Calculated properties

Ba<sub>2</sub>C<sub>2</sub>Rh (P-3m1, no. 164) by r2SCAN => formation energy -0.3 eV/atom
Al<sub>4</sub>Pt<sub>2</sub>Y (Pnma, no. 62) by r2SCAN => formation energy -1.0 eV/atom